Calculated properties

Task: estimate the PBE0 result for ordered Si0.5Ge0.5 (space group P3m1, trigonal).
Answer: calculated Eg 1.52 eV
Experiment gives Si0.5Ge0.5 (alloy, amorphous) an optical gap of 1.43 eV (film, hydrogenated a-Si,Ge:H, about 50 at.% Ge, magnetron sputtered, Tauc plot).

Task: estimate the r2SCAN+rVV10 result for MgLaLuSe4 (space group I4mm, tetragonal).
Answer: calculated Eg 1.45 eV

Q: What does PBEsol+D3(BJ)+SOC give for Ga2BAs3 (space group P3m1, trigonal)?
A: The calculated Eg is 0.00 eV.

Task: estimate the DFT (PBEsol) result for La2Au2SnAs (space group P-6m2, hexagonal).
Answer: calculated Eg 0.00 eV

Q: What does HSE06@PBE give for Cd4SSe2Te (space group Pm, monoclinic) (biaxially strained by -1% in the (001) plane)?
A: The calculated Eg is 0.99 eV.

Task: estimate the B3PW91 result for ordered InAs0.5P0.5 (space group P3m1, trigonal).
Answer: calculated Eg 1.00 eV

Task: estimate the hybrid DFT (HSE06) result for Al2S2Se (space group P-3m1, trigonal).
Answer: calculated Eg 1.30 eV

Q: What does PBE+D3(BJ) give for ordered CsCl0.5Br0.5 (space group P4/mmm, tetragonal)?
A: The calculated Eg is 4.64 eV.